DFT-PBE run on MoWCo6 intermetallic [P-6m2] finished: calculated energy band gap = 0.00 eV
SCAN run on Pt3Fe [Pm-3m], on the lattice of Ni3Fe finished: calculated energy band gap = 0.00 eV
DFT-r2SCAN run on hafnium tantalum niobium carbide (HfTaNbC3) [P-3m1], P-3m1 ordered phase, 33% dissimilar pairs finished: calculated energy band gap = 0.00 eV
r2SCAN+D4 run on copper gallium oxide (CuGaO2) [Cmmm] finished: calculated energy band gap = 0.00 eV [observed: CuGaO2 (delafossite): optical gap 3.6 eV (direct absorption edge)]
PW91 run on zirconium titanium tin sulfide (ZrTi2SnS8), two-dimensional (2D) nanosheet, strained +1% along both in-plane axes finished: calculated energy band gap = 0.37 eV
HSE06@PBE run on CdBr2, sheet finished: calculated energy band gap = 4.40 eV
DFT-r2SCAN run on InAlAsBi [P3m1] finished: calculated energy band gap = 0.00 eV
DFT-PBE run on GeSi2N4 [Pm], P = 3 GPa finished: calculated energy band gap = 3.89 eV
r2SCAN0 run on Li3GaAs2Mo2O14 [P-1] finished: calculated energy band gap = 5.42 eV
DFT (LDA) run on Ti5CN4 [C2/m], -2% biaxial strain in the (001) plane finished: calculated energy band gap = 0.00 eV
HSE06@PBE run on BaLiAgGeSe4 [I-4], +3% axial strain along [001] at fixed cross-section finished: calculated energy band gap = 1.59 eV
DFT (LDA) run on Mn2P2O7 [P21/c] (remark: not the ground state; doubtful) finished: calculated energy band gap = 1.14 eV
HSE06@PBE run on cesium indium chloride (CsInCl4) [P42/nmc], (001) biaxial strain, ε∥ = -2.25%, ε⊥ = 0 finished: calculated energy band gap = 5.12 eV
HSE06@PBE run on Al4B4N7As [Pmm2] finished: calculated energy band gap = 2.16 eV
DFT (LDA) run on lead zirconium titanium oxide (Pb2ZrTiO6) [P4mm] finished: calculated energy band gap = 1.57 eV
DFT-HSE06 run on strontium titanium tin oxide (Sr2TiSnO6) [Pmm2], in the Ba2TiSnO6 lattice finished: calculated energy band gap = 3.65 eV
HSE03 run on SnSi5 [P21/m], -2% biaxial strain in the (001) plane finished: calculated energy band gap = 0.31 eV
GW (G0W0@PBE) run on beryllium cadmium oxide (Be3CdO4) [Pm] finished: calculated energy band gap = 3.43 eV
DFT-r2SCAN run on 4H-Ge [P63/mmc], sheared by +3.6% between the [1-100] and [11-20] axes (remark: doubtful: so small a gap may close between the k-points) finished: calculated energy band gap = 0.08 eV
DFT (LDA) run on AlBN2 [P3m1], (0001) plane strained biaxially by +1% finished: calculated energy band gap = 4.23 eV
DFT-HSE06 run on BaBiSe2Br [I4mm] finished: calculated energy band gap = 0.00 eV
revPBE run on Co2AgCu3 [Pm] finished: calculated energy band gap = 0.00 eV
DFT-r2SCAN run on barium strontium titanium oxide (BaSrTi2O6) [P4/mmm], in the BaSrHf2O6 lattice finished: calculated energy band gap = 1.90 eV [observed: Ba0.5Sr0.5TiO3 (alloy, Pm-3m): optical gap 3.96 eV (film)]
HSE06@PBE run on In2Al2SbPAs2 [P1], P1 ordered phase, 67% dissimilar pairs finished: calculated energy band gap = 1.21 eV